Calculated properties

| compound | functional | result |
|---|---|---|
| MgAu(100)/MgMoO4(110) interface | r2SCAN+rVV10 | shortest film–substrate distance 1.98 Å; interfacial dipole energy 0.103 eV |
| Au(111)/LaZn(111) interface | r2SCAN+rVV10 | shortest film–substrate distance 2.49 Å |